Compound, Space group, Case, Functional, Remark, Result
amorphous In-Ga-Zn oxide (In:Ga:Zn = 5:1:6), -, "O atom (bonded to 1 In and 3 Zn; 2.73 Å from the defect) at interstitial H (charge -1; as H on metal; nearest metals Zn at 1.7 Å, In at 1.9 Å, Zn at 2.2 Å, Zn at 3.3 Å and Zn at 3.3 Å)", r²SCAN, such values missed their lab check; a learned potential made the glass; usually not the lowest form at this charge, ¹⁷O NMR quadrupolar coupling parameter C_Q -2.15 MHz; quadrupolar asymmetry 0.66
bixbyite In2O3, Ia-3, "complex formed by a Si-on-In substitution and an O self-interstitial (Si_In–O_i), charge +2, C1 symmetry, local vibrational mode: the highest of 5, mainly a stretch of O-O", r²SCAN, "its lab check passed, but had no case like this", Δω_harm (¹⁶O → ¹⁸O at the defect O) -28.5 cm⁻¹; harmonic mode shift Δν upon ¹⁸O labeling of one ¹⁶O site 1.37 Å away from the defect O -24.9 cm⁻¹
reaction of Co(CH2CHCH2)(CO)3 with Si2Cl6 to form Co(SiCl3)(CO)3 and SiCl3CH2CHCH2 in the gas phase, -, -, transition-state theory with Eckart tunneling on ωB97M-V//ωB97X-D3(BJ), "not checked against measurements; part of the path wasn't followed, so the barrier may be higher", log10 of the high-pressure-limit rate constant (cm³ molecule⁻¹ s⁻¹) at 100 °C -38.1; log10 of the high-pressure-limit rate constant (cm³ molecule⁻¹ s⁻¹) at 200 °C -33.5; log10 of the high-pressure-limit rate constant (cm³ molecule⁻¹ s⁻¹) at 300 °C -30.4; log10 of the high-pressure-limit rate constant (cm³ molecule⁻¹ s⁻¹) at 400 °C -28.2
(CH3)2NNH2* decomposition to CH3N(CH2)NH2* and H* on the (110) face of molybdenum carrying 2.3 acetylacetonate groups per square nanometer, -, "1.75 nm² cell, acac: acetylacetonate", harmonic transition-state theory on rev-vdW-DF2, "this method missed its lab check on clean surfaces' barriers; the layer has a lower arrangement that the search missed; any barrier to entering the layer is left out; may be too fast, as any rise to the separated fragments isn't counted", "log10 of the reactive sticking probability at 300 °C, assuming no blocking by the layer 0.0"
CoSi2, Fm-3m, "randomly placed interstitial C atoms, 2.9 per 100 lattice sites, begun near sites of Co, with those atoms pushed between the sites instead", r²SCAN on PBEsol geometries, -, density of states at the Fermi level 0.23 states/(eV atom)
pristine Cu2O(111), -, "etch step *Cu + *OH + HBr(g) → *Cu-Br + H2O(g) (HBr turning OH into H2O; once the site has reacted with 1 HBr), 1.24 nm² cell", rev-vdW-DF2//r²SCAN+rVV10, "not checked against measurements; a barrierless path may exist; a higher saddle may lie on the way; the saddle covers only a later part of the step; the saddle covers only part of the step; the surface is metastable, as it has a lower form", reverse barrier from the adsorbed products 1.41 eV
monoclinic InGaZnO4 (indium gallium zinc oxide), P2/m, "complex formed by a N-on-O substitution and a Sn-on-Ga substitution (N_O–Sn_Ga), with its cations ordered, on the O site with 2 Ga + 2 Zn neighbours at a mean 2.03 Å, net spin 1 μB at charge +1 and 0 μB at charge 0, in a metastable form at charge 0", HISS, such values missed their lab check, photoluminescence linewidth at 0 K for recombination of a conduction-band electron with the defect in charge state +1 0.48 eV; luminescence band width at 0 K for capture of a hole by the defect with charge 0 0.45 eV
hydroxylated monoclinic ZrO2 (-111) facet with 4.5 μ-OH groups per nm², -, "C atom (in C11H19O2; bonded to 3 H and C; one of 6 alike) of reacted 2,2,6,6-tetramethyl-3,5-heptanedione (enol) (split into C11H19O2 (on Zr) and H (on O)), coverage 0.56 per nm²", r²SCAN on r²SCAN+rVV10 geometries, other products may be lower, "C Bader charge (ground state) 0.00 e; Bader charge of C with the core hole (hole charge included) -1.11 e; ΔN_Bader of the adsorbate (core-hole state minus ground state, overestimates charge transfer) 0.09; range of initial-state C 1s core-level shifts among like atoms (max − min) 0.33 eV"
cubic Y2O3, Ia-3, "F on O's site, net spin 0 μB at charge +1 and 1 μB at charge 0", HISS, such values missed their lab check, vertical photoionization energy for electron emission from charge state 0 2.11 eV
alpha-cristobalite SiO2 (101) surface carrying 4.9 × 10¹⁴ single silanols/cm², -, "band of the O-H stretch of weakly hydrogen-bonded OH bonded to Hf and Si (one mode per cell) at the reacting site after the step Hf-O-H* + AlMe3 → Hf-O-AlMe2* + CH4 (earlier: HfCl4 binds at O-H and loses Cl as HCl, then H2O replaces the grafted group's Cl with OH, releasing HCl (three times)), 1.6 nm² cell", r²SCAN+rVV10, the product may have lower forms, ⟨d⟩ of the stretching bonds 0.973 Å; Cartesian interatomic force constant along the bond 44.9 eV/Å²; H-bond contact distance between H and O 2.53 Å
cubic InP (indium phosphide), F-43m, "As_In at the In core of the 90° Shockley partial dislocation, Burgers vector 1/6⟨112⟩, line along ⟨110⟩, glide plane (111), core structure: glide set, with the double-period reconstruction, one defect per 16.7 Å of line", HSE06 on r²SCAN geometries, "the same calculation in r2SCAN missed its lab check in Si; includes the potential of a charged line, which depends on the cell", "defect–dislocation binding energy (>0 attractive), Fermi level 64% up the band gap, core charge +2, bulk charge +1 1.95 eV; defect–dislocation binding energy for q = +2, positive for attraction 2.19 eV; defect–dislocation binding energy for q = +1, positive for attraction 1.63 eV"
"Si–Sb bond rupture of SiF3–SbH2, a Si:Sb cluster model, by water-solvated HF2⁻", -, "3 further explicit waters, etchant at 1 mol/L, associative path", LC-ωPBE-D3(BJ)/SMD//B3LYP-D4, this method missed its lab check; the vibrations don't confirm a saddle, Gibbs energy ΔG of the Si–Sb bond-breaking transition state TS3 at 25 °C referenced to infinitely separated reactants 17.5 kJ mol⁻¹
Ge(100)-(2×1):Br with one Br on each dimer atom, -, "etch step (*Ge)2(*GeBr)GeBr + Br(g) → Ge-Br-Ge, with the radical bridging the two atoms whose bond has parted (Br• breaking the Ge-Ge dimer bond), 1.28 nm² cell", HSE06-D3(BJ)//r²SCAN+rVV10 with a ωB97M-V cluster correction, not checked against measurements; its electronic state is in doubt; without the halogen atom's spin-orbit coupling, E_ads before reaction (negative = bound) -0.19 eV
Cr at the Ru(0001)/TiN(111) coincidence interface with N-terminated TiN, -, "most stable site, one solute atom per 1.01 nm², matched at 16:13 surface cells, rotated by 13.9°, TiN strained by 0.3% and 0.3%", r²SCAN, "an idealized interface, with no sites tried inside the TiN", shortest Cr-N distance from the solute 2.01 Å; shortest Cr-Ru distance from the solute 2.69 Å; net Bader charge of the Cr solute 1.18 e; m_Hirshfeld of the Cr solute 2.38 Bohr magnetons; Voronoi volume VV of solute Cr 12.2 Å³
Al(NH2)2(NH3)–NHAl(NH2)2(NH3) in an aqueous environment, -, before any attack on the bond shown by the dash, B3LYP-D4/C-PCM, -, distance between the central Al and the leaving N 1.919 Å
wurtzite GaN, P63mc, "Fe on Ga's site next to Si on Ga's site, charge +1, spin 5/2, about C1 symmetry", HSE06, -, sum of Fe atomic spin populations 4.14 electrons; sum of Ga atomic spin populations 0.10 electrons; sum of N atomic spin populations 0.75 electrons; sum of Si atomic spin populations 0.01 electrons
a-In–Ga–Zn–O with cation ratio In:Ga:Zn = 3:1:1, -, "O atom (bonded to 3 In and 1 Zn; 2.62 Å from the defect) at interstitial H (charge -1; as H on metal; nearest metals Zn at 1.9 Å, In at 1.9 Å, In at 2.1 Å, In at 3.1 Å and In at 3.2 Å)", r²SCAN, "not checked against measurements; a learned potential made the glass; usually not the lowest form at this charge; includes a lasting rearrangement of the glass; without the cell's charged background, about 0.2 eV higher per unit of positive charge; with the core hole its sign may differ", "O 1s binding energy shift without final-state effects, relative to the O average in the defect-free film -0.35 eV; ΔEB(O 1s, initial state) with respect to the same site in the defect-free cell -0.24 eV"
interstitial H near the interface of orthorhombic Hf0.5Zr0.5O2(100) on amorphous Al2O3, -, "0.2 Å into the orthorhombic Hf0.5Zr0.5O2 from interface 2, bonded to 1 O at charge +1, bonded to 1 Al at charge -1", TASK, "one site in one model; a metastable level in HSE06; the H stays a proton, with its electrons on the stack's own atoms; its depth differs with its charge; the same calculation in HSE06 missed its lab check", "E(0/-1) − Ev, orthorhombic Hf0.5Zr0.5O2 1.49 eV"
amorphous In-Zn mixed oxide with a molar In-to-Zn ratio of 1:1, -, "O atom (of a hydroxyl; neighbours In at 2.16 Å (which has 6 O), In at 2.22 Å (5 O); H at 0.978 Å; 0.98 Å from the defect) at interstitial H (charge -1; as a hydroxyl; nearest metals Zn at 2.5 Å, In at 2.6 Å, In at 2.8 Å, Zn at 2.8 Å and In at 3.5 Å)", LAK ΔSCF on r²SCAN geometries, "a learned potential made the glass; it may ionize in a larger cell; metals trap two of the electrons, and in HSE06 such forms are almost never as stable as charge +1; includes a lasting rearrangement of the glass; without the cell's charged background, about 0.2 eV higher per unit of positive charge", O 1s BE shift vs. mean O BE of the defect-free film 1.29 eV
4H-CSi, -, "complex formed by a Ti-on-Si substitution and a Si vacancy (Ti_Si–V_Si), on the hexagonal site of Si and the quasi-cubic site of Si, net spin 3 μB at charge -1 and 2 μB at charge -2", r²SCAN, the same atoms are lower as another defect; the spin is unsure; such energies were too low in their lab check, vertical emission energy for radiative capture of an electron by the defect in charge state -1 0.59 eV; vertical photoionization energy for electron emission from charge state -2 1.13 eV; vertical emission energy for radiative hole capture at charge state -2 1.47 eV; vertical hole photoionization energy of the defect in charge state -1 2.02 eV
splitting of surface-bound C2H2 into 2 surface-bound CH fragments on aluminum-terminated NiAl(100), -, -, r²SCAN+rVV10//rev-vdW-DF2, the same calculation in rev-vdW-DF2 missed its lab check, Ea from the adsorbed reactant 1.96 eV; saddle-point energy with respect to the gaseous reactant -1.24 eV
Rh(acac)(CO)2* → Rh(CO)2* + acac* on Rh(111) with 11.4 Al per nm² preadsorbed, -, "1.57 nm² cell, acac: acetylacetonate", harmonic transition-state theory on rev-vdW-DF2, "this method missed its lab check on clean surfaces' barriers; the surface itself rearranges; a bond is so stretched that an adsorbate may be little more than its pieces; it may split as it lands; the layer has a lower arrangement that the search missed; the barrier may be far too high, as the path may not begin at the reactant's lowest pose; the layer rearranges into a higher form than its reference, and a lower one may exist; the search may have missed a lower arrangement of the layer; may be too fast, as any rise to the separated fragments isn't counted", log10(kf/s⁻¹) at 200 °C 7.7; log10(kf/s⁻¹) at 300 °C 8.5; log10(kf/s⁻¹) at 400 °C 9.1
clean (10-10) facet of wurtzite-structure ZnO, -, "ligand transfer O* + WOF4 → O-WOF3* + F*, which hands F to a top Zn atom (originally bonded to 3 O), 1.34 nm² cell", ωB97M-V//r²SCAN+rVV10, not checked against measurements; a higher saddle may lie on the way, "activation barrier relative to the adsorbed state 0.52 eV; apparent activation barrier relative to the separated reactants -2.05 eV; reverse activation barrier, Ea,rev 0.22 eV"
gas-phase oxygen transfer Mo(EtCp)2 + N2O → MoO(EtCp)2 + N2, -, -, PBE0-D3(BJ)//ωB97X-D3(BJ), the same calculation in ωB97M-V missed its lab check on activation energies; a far lower saddle may exist, "ΔH‡ (298 K, singlet path, vs. separated reactants) -60.3 kJ mol⁻¹"
"hexafluoroacetylacetone (enol) adsorbed on aminated monoclinic HfO2(001), with 3.8 bridging NH2 and 3.8 bridging OH per nm²", -, "coverage 0.95 per nm², reacted: split into C5HO2F6 (on Hf) and H (on O), 1 O-H bond opened", rev-vdW-DF2//r²SCAN+rVV10, "not checked against measurements; the surface is metastable, as it has a lower form; other products may be lower", E_ads for reactive adsorption from the gas phase (negative if exothermic) -1.19 eV
aqueous ligand exchange [FeBr(H2O)5]²⁺ + Br⁻ → [FeBr2(H2O)4]⁺ + H2O, -, -, ωB97M-V/C-PCM//B3LYP-D4 with no outer waters, the same calculation in ωB97M-V/SMD missed its lab check, binding constant expressed as log10 K at 25 °C 9.4
ZrO2/SiO2 on Si(001), -, Si atom (bonded to 3 Si at 2.39 to 2.44 Å; 0.0 Å from the defect's centre; 0.2 Å into the Si from the Si/SiO2 interface at the channel's upper face) at a Si dangling bond (backed by three Si) (charge -1; 0.2 Å into the Si from the Si/SiO2 interface at the channel's upper face) in a stack, PBEsol ΔSCF on HSE06 geometries, atoms' shifts narrowly missed their lab check; one small model of the interface; the frozen core made Si's shifts 12% too large in test molecules, "defect-induced shift in the Si 2p binding energy of the same atom -1.23 eV; initial-state term of ΔEB(Si 2p) relative to the same atom in the defect-free model -0.98 eV; Si 2p ΔBE, final-state part (with defect minus without, same atom) -0.25 eV"
InN(11-20) clean surface, -, "reaction In(CH3)3(g) → In(CH3)2* + CH3* (dissociative adsorption; In(CH3)2 goes to the N atom and CH3 to the In atom) at two bonded surface atoms (bare In and bare N), 1.40 nm² cell", ωB97M-V//r²SCAN+rVV10, not checked against measurements, E_rxn (product vs. separated reactants) -2.26 eV
sapphire (Al2O3), -, "Fe-on-Al substitution (Fe_Al), charge +1, 2 unpaired electrons", HSE06, -, interatomic distance r between Fe and its 4th–5th closest O atoms 1.91 Å; k_stretch(Fe–O) for the 4th–5th nearest O 7.4 eV/Å²; 6th shortest Fe–O interatomic distance 1.91 Å; bond-stretching force constant k between Fe and its 6th closest O atom 6.8 eV/Å²
amorphous In-Ga mixed oxide with a molar In-to-Ga ratio of 1:5, -, "O atom (bonded to 1 In and 2 Ga; 3.83 Å from the defect) at an O vacancy (charge 0; the missing O was bonded to 3 Ga; nearest metals Ga at 1.9 Å, Ga at 2.2 Å, Ga at 2.4 Å, Ga at 2.6 Å and Ga at 3.9 Å)", LAK on r²SCAN geometries, such values missed their lab check; a learned potential made the glass, ¹⁷O NMR quadrupolar coupling parameter C_Q 4.47 MHz
clean Ir(111) surface, -, "band of the symmetric Ir-C stretch of CH bonded to two C and Ir (one mode per cell) at the reacting site before the step C5H5* + H* → CpH (earlier: CpH dissociates at a bond to H), 1.0 nm² cell", r²SCAN+rVV10, -, ⟨d⟩ of the stretching bonds 2.200 Å; Cartesian interatomic force constant along the bond 3.8 eV/Å²; band composition (share of the assigned motion) 60 %
bare Al(111) surface, -, "ordered monolayer of the amine C6H7N (R-NH2 → RNH2*, R = phenyl)", optB88-vdW on rev-vdW-DF2 geometries, "not checked against measurements; a thicker slab binds a little more weakly; a small difference, which magnifies errors; at one density or more, not every molecule is bonded to the surface", differential reaction energy per molecule from 3.63 to 4.15 molecules/nm² (negative = favorable) -1.7 eV; differential reaction energy per molecule from 4.15 to 4.84 molecules/nm² (negative = favorable) -0.4 eV